DFT results

When the reaction Hf(NMe2)4 → Hf(NMe2)3* + NMe2* (Hf(NMe2)4 = tetrakis(dimethylamido)hafnium) at a full inhibitor layer of hexanethiol (bound by HexSH → C6H13S* + ½ H2; 5.7 per nm²), less one molecule per cell, on pristine Ru(0001) (lateral cell area 1.57 nm², under 10 Pa of gas) is calculated with transition-state theory on r2SCAN+rVV10 (remark: not checked against measurements; a structure isn't fully relaxed; from a constrained structure, not a true saddle; with estimated vibrations), the log10 of the first-order pre-exponential factor for reaction of the adsorbed species in s⁻¹ at 250 °C is 8.6 and the common logarithm of the forward reaction rate coefficient (per second, from the adsorbed state) at 250 °C is -52.2.

When an In atom (bonded to 5 O; 3.93 Å from the defect) at an O vacancy holding two H (charge 0; as two H on metals; the missing O was bonded to 2 In, 1 Ga and 1 Zn; nearest metals Zn at 2.0 Å, Ga at 2.4 Å, In at 2.5 Å, In at 2.5 Å and Ga at 3.3 Å) in underdense amorphous InGaZnO4 of density 4.75 g/cm³ is calculated with r2SCAN meta-GGA (remark: not checked against measurements; a learned potential made the glass; with the core hole its sign may differ), the ΔEB(In 1s, initial state) with respect to the pristine-film In average is 0.22 eV and the change in the atom's initial-state In 1s binding energy on introducing the defect is 0.06 eV.

We ran r2SCAN + T-matrix and Boltzmann transport on N on As's site in zinc-blende GaAs (space group F-43m) (neutral, 1e20 defects/cm³) (remark: this method missed its lab check) and found that its mean inverse phonon lifetime at 0.5 THz from the defect mass difference alone is 0.0081 ns⁻¹, its mean inverse phonon lifetime at 1 THz from the defect mass difference alone is 0.14 ns⁻¹, its mean inverse phonon lifetime at 1.5 THz from the defect mass difference alone is 0.80 ns⁻¹, its mean inverse phonon lifetime at 2 THz from the defect mass difference alone is 4.1 ns⁻¹, its mean inverse phonon lifetime at 3 THz from the defect mass difference alone is 20 ns⁻¹ and its mean inverse phonon lifetime at 4 THz from the defect mass difference alone is 7.0 ns⁻¹.

We ran r2SCAN meta-GGA on the Zr adatom on Al-terminated D023 Al3Zr(110) (ideal cut, lowest-energy termination) (remark: not checked against measurements; its lowest form is Zr on Al's site plus Al adatom; uses lower magnetic states in which it wasn't relaxed) and found that its Vineyard pre-exponential factor of the jump rate along [-110] is 5.4 THz and its magnitude of the imaginary mode frequency at the saddle point for the hop along [-110] is 1.5 THz.

When an O atom (bonded to 2 In and 1 Zn at 1.98 to 2.19 Å) in non-crystalline In-Zn oxide of metal composition In:Zn = 2:1 (non-defective cell, melt-quench realization 2) is calculated with r2SCAN meta-GGA (remark: such values missed their lab check; a learned potential made the glass; the sign means little, as η is near 1), the ¹⁷O quadrupole coupling C_Q (eQV_zz/h) is -2.67 MHz and the asymmetry parameter η of the electric field gradient tensor is 1.

When Au migration by the vacancy mechanism in Ta2N (space group P-31m) (on Ta's site, paired with a vacancy of Ta) is calculated with optB86b-vdW on r2SCAN geometries (remark: not checked against measurements; activation energies built on it missed their lab check), the migration barrier within the (001) plane is 4.07 eV, the upper bound on the barrier to 3D long-range migration, Em is 4.08 eV and the E_saddle,max (solute hops) − E_min (solute–vacancy pair) is 1.99 eV.

We ran GGA-PBEsol on P21/c-phase Hf0.5Zr0.5O2 with 6.25% of cation sites Al, 6.25% of cation sites Ga and 3.12% of O sites vacant to compensate charge (no applied stress, one SQS realization with cell contents Hf14Zr14Al2Ga2O62) (remark: not checked against measurements; the polar phase is strongly distorted) and found that its relative energy with respect to the ferroelectric Pca2_1 phase is -52.9 meV per formula unit.

We ran PBEsol on HSE06 geometries on the V(Al)-V(O) associate in θ-alumina (charge -2, spin 1/2, on the Al site with 4 O at a mean 1.77 Å and the O site with 3 Al at a mean 1.83 Å, about Cs symmetry, nucleus: O with 3 Al at 1.75 to 1.85 Å, 1.85 Å from the atom with the most spin, mean of 2 alike) and found that its ¹⁷O Fermi contact term is -37.8 MHz, its oxygen-17 anisotropic hyperfine constant b, defined by A∥ = a + 2b is -2.98 MHz, its nuclear quadrupole coupling constant of ¹⁷O is 3.86 MHz and its Voronoi spin population of the atom is 0.033 electrons.

When the reaction AlEt3 → AlEt2* + Et* (AlEt3 = triethylaluminium) at a full inhibitor layer of (dimethylamino)trimethylsilane (bound by SiMe3(NMe2) → SiC5H14N* + ½ H2; 2.0 per nm²) on bare W(110) (1.48 nm² cell) is calculated with rev-vdW-DF2//r2SCAN+rVV10 (remark: not checked against measurements), the E(adsorbed products) − E(separated reactants) is -1.02 eV.

We ran LAK on r2SCAN geometries on an O atom (bonded to 1 In, 1 Ga and 1 Zn at 1.91 to 2.17 Å) in non-crystalline In–Ga–Zn oxide with [In]:[Ga]:[Zn] = 1:1:2 (non-defective cell, melt-quench realization 4) (remark: such values missed their lab check; a learned potential made the glass; the sign means little, as η is near 1) and found that its ¹⁷O quadrupole coupling C_Q (eQV_zz/h) is -2.09 MHz.

When Hf_Rh in the outermost atomic layer of Rh(111) is calculated with BEEF-vdW on rescaled rev-vdW-DF2 geometries (remark: the same calculation in rev-vdW-DF2 missed its lab check on pure metals), the E_f(Hf_Rh) with respect to solid Hf and Rh is -2.47 eV and the segregation energy relative to the equivalent site 4.3 Å below the surface (negative if this site is favored) is -0.01 eV.

We ran ωB97M-V//ωB97X-D3(BJ) on anion fragmentation (BH(OH)⁻ → BH + OH⁻, gas phase) (remark: not checked against measurements) and found that its ΔE of dissociation at 0 K is 3.95 eV.

We ran GGA-PBEsol on a single iridium adatom on copper (100) subjected to 3% in-plane biaxial compression (remark: the same calculation in r2SCAN+rVV10 missed its lab check on metal adatoms) and found that its adsorption energy relative to the free atom (negative = bound) is -5.660 eV.

We ran HSE06 on r2SCAN geometries on an In atom (bonded to 5 O at 2.08 to 2.25 Å) in non-crystalline In–Ga–Zn oxide with [In]:[Ga]:[Zn] = 3:1:1 (non-defective cell, melt-quench realization 4) (remark: such values missed their lab check, which had only other elements; a learned potential made the glass) and found that its QCC C_Q for In-115 is 313 MHz.

When gaseous SiCl3OC(CH3)(CHC(CH3)(O)) is calculated with PBE0-D3(BJ), the d_min(C-H) is 1.080 Å, the maximum C-H bond length is 1.09 Å, the r_min(C–C) is 1.370 Å, the longest C-C bond length is 1.49 Å, the d_min(C-O) is 1.260 Å and the maximum C-O bond length is 1.30 Å.

When W(Hf) in monoclinic HZO (space group Pc) (overall spin moment 0 μB when the defect charge is +2, 1 μB when it is +1) is calculated with DD-r2SCAN, the trap level Et − Ev (2+/+) is 3.34 eV and the trap depth Ec − Et (2+/+) is 2.99 eV.

When W at the coincidence interface of Ru(0001) with N-terminated WC-type TaN(0001) (one solute atom per 1.01 nm², matched at 16:13 surface cells, rotated by 13.9°, TaN strained by 2.2% and 2.2%) is calculated with GGA-PBEsol (remark: not checked against measurements; an idealized interface, with no sites tried inside the TaN), the minimum segregation energy over all sites, relative to a substitutional site in bulk Ru (negative if bound) is -0.79 eV.

We ran r2SCAN+rVV10 on a slab model of the monoclinic ZrO2 (100) surface (P21/c, free-standing, 3 cation layers) (pristine surface) (remark: this method missed its lab check) and found that its cation layer 1–2 spacing change vs. bulk (layer 1 on the higher-E_vac side) is -0.8 % and its cation layer 2–3 spacing change vs. bulk (layer 1 on the higher-E_vac side) is -3.6 %.

We ran RPBE//rev-vdW-DF2 on SiH3Cl on the Si-terminated C49-TiSi2(021) surface (a < c < b) (remark: the same calculation in rev-vdW-DF2 missed its lab check) and found that its E_ads (negative if bound) is 0.22 eV and its formation energy relative to SiH4(g), HCl(g) and H2(g) is -0.46 eV.

We ran harmonic transition-state theory on r2SCAN+rVV10//rev-vdW-DF2 on the MoBr(a) → Mo(a) + Br(a) dissociation step on the Si-terminated Mo3Si(110) facet (remark: the same calculation in rev-vdW-DF2 missed its lab check on barriers) and found that its log₁₀ of the forward rate constant kf (s⁻¹) at 200 °C is 2.2, its log₁₀ of the forward rate constant kf (s⁻¹) at 300 °C is 4.0, its log₁₀ of the forward rate constant kf (s⁻¹) at 400 °C is 5.3 and its log10 of the backward rate constant in site⁻¹ s⁻¹ at 300 °C and unit coverages is 12.2.

We ran a collision-limit estimate on PBE0-D3(BJ) with Lindemann falloff on the gas-phase reaction CH3C(CH2)NC(CH3)NC(CH3)CH3 → CH3C(CH2)NCCH3 + CH3C(CH3)N (remark: not checked against measurements) and found that its log k upper limit (base 10, k in s⁻¹) at 300 °C and 100 Pa N2 is -9.5.

When an ordered monolayer of the thiol C11H24OS (R-SH → RS* + ½ H2, R = 11-hydroxyundecyl) on clean cobalt (0001) surface is calculated with BEEF-vdW on rev-vdW-DF2 geometries (remark: not checked against measurements; a small difference, which magnifies errors), the reaction energy per additional molecule as coverage goes from 3.81 to 4.76 nm⁻² (negative if favourable) is -1.6 eV and the reaction energy per additional molecule as coverage goes from 4.76 to 5.44 nm⁻² (negative if favourable) is -2.3 eV.

We ran PBE0-D3(BJ)//ωB97X-D3(BJ) on the gas-phase electron-impact dissociative ionization PtCl4 + e⁻ → Cl⁺ + PtCl3 + 2e⁻ (remark: not checked against measurements) and found that its thermochemical reaction threshold ΔE(0 K) is 14.92 eV.

When interstitial hydrogen in amorphous indium zinc oxide (In:Zn = 1:3) (structure 4, 153 atoms per cell) is calculated with DD-PBE0 + transition-state theory with r2SCAN prefactors (remark: a learned potential made the glass; the activation energy is too high, to judge by measurements; the highest saddle's energy is only estimated), the activation energy of diffusion for the defect in the +1 charge state, 100–400 °C is 1.02 eV and the log10 of the Arrhenius prefactor of the diffusivity in cm²/s for charge +1 between 100 and 400 °C is -1.1.

When a Ga atom (neighbours O at 1.82, 1.83, 1.87 and 1.87 Å; nearest metal Ga at 3.05 Å; 4.28 Å from the defect) at an O vacancy holding one H (charge 0; as H on metal; the missing O was bonded to 3 Ga; nearest metals Ga at 1.7 Å, Ga at 2.2 Å, Ga at 2.3 Å, Zn at 3.2 Å and Ga at 3.5 Å) in non-crystalline Ga-Zn oxide of metal composition Ga:Zn = 5:1 is calculated with HSE06 on r2SCAN geometries (remark: not checked against measurements; a learned potential made the glass; this method's Ga and In couplings were 30 to 70% too small in two measured radicals; the isotropic part lacks core polarization; this form is never the stable one in HSE06), the ⁶⁹Ga isotropic hyperfine coupling constant is 77.9 MHz, the smallest-magnitude principal value of the ⁶⁹Ga hyperfine tensor is 75.3 MHz, the principal ⁶⁹Ga hyperfine coupling constant of intermediate magnitude is 75.3 MHz and the largest-magnitude principal value of the ⁶⁹Ga hyperfine tensor is 83.2 MHz.

We ran RPBE ΔSCF on r2SCAN+rVV10 geometries on a surface Ir atom (bonded to 9 Ir, and to C of the adsorbate; 0.1 Å above the adsorbate-free surface's top heavy atom) beside intact adsorbed (1,3-cyclohexadiene)(methylcyclopentadienyl)iridium on bare Ir(111) surface (adsorption density 0.98 nm⁻²) (remark: its lab check passed, but had no case like this; partly dissociated, with a bond stretched by over 18%) and found that its Ir 4f7/2 XPS peak position on a Fermi-referenced binding-energy scale calibrated with one measured line is 60.54 eV and its iridium 4f7/2 core-electron binding energy shift (ΔCEBE) from the same level in the substrate is -0.27 eV.

When polar orthorhombic (Pca21) ZrO2 with La on 6.25% of the cation sites, compensating vacancies on 1.56% of the O sites and uncompensated vacancies on 1.56% of the O sites (stress-free, one quasi-random Zr30La2O62 cell, single domain, axis 1 the long one and 3 along the polarization as counted from fluorite) is calculated with r2SCAN+rVV10 (remark: not checked against measurements; the gap is narrow, which makes responses unsure), the C11 is 341 GPa, the C22 is 348 GPa, the C33 is 343 GPa, the C23 is 116 GPa, the C13 is 105 GPa and the C12 is 134 GPa.

When the aqueous conversion of [VO2Cl(H2O)3] (distorted octahedral, singlet) to [VOCl(OH)2] (tetrahedral, singlet) (balanced by liquid water) is calculated with ωB97M-V/SMD//B3LYP-D4 with no outer waters (remark: not checked against measurements), the standard Gibbs energy difference (products − reactants) at 25 °C is -21.8 kJ mol⁻¹.

We ran PBEsol ΔSCF on r2SCAN geometries on the F(O)-In(Hf) associate in m-hafnium oxide (charge 0, on the O site with 3 Hf at 2.04 to 2.14 Å, atom: Hf with 6 O at 2.05 to 2.19 Å and 1 F at 2.15 Å, 2.1 Å from the defect) (remark: such values missed their lab check, which had only other elements; the frozen core may make Hf's shifts 10 to 20% too large) and found that its Hf 4f XPS chemical shift relative to the defect-free host is 0.30 eV.

We ran LAK on r2SCAN geometries on an O atom (bonded to 4 In; 2.72 Å from the defect) at interstitial H (charge -1; as H on metal; nearest metals Zn at 1.6 Å, In at 2.0 Å, In at 2.4 Å, Zn at 2.8 Å and Ga at 3.7 Å) in amorphous In-Ga-Zn oxide (In:Ga:Zn = 2:1:1) (remark: such values missed their lab check; a learned potential made the glass; usually not the lowest form at this charge; includes a lasting rearrangement of the glass) and found that its ¹⁷O quadrupole coupling C_Q (eQV_zz/h) is 1.67 MHz.

We ran GGA-PBEsol on P at the coincidence-site interface formed by joining Mo(110) to Ru(0001) (1 solute per 1.05 nm², 15:16 surface unit cell match, twist angle 24.7°, Ru strain 3% and 0.9%) (remark: the same calculation in r2SCAN missed its lab check; an idealized interface, with no sites tried inside the Ru) and found that its solute-induced change in the work of separation per solute atom in the Rice-Wang model, solute on the Mo side after fracture (negative = embrittling) is -1.03 eV.

We ran a collision-limit estimate on CCSD(T)//PBE0-D3(BJ) on the gas-phase reaction Si(NMe2)3(OiPr) → Si(NMe2)3 + OiPr (remark: not checked against measurements) and found that its upper bound on log10(k∞/s⁻¹) at 200 °C is -36.5, its upper bound on log10(k∞/s⁻¹) at 300 °C is -26.4 and its upper bound on log10(k∞/s⁻¹) at 400 °C is -19.4.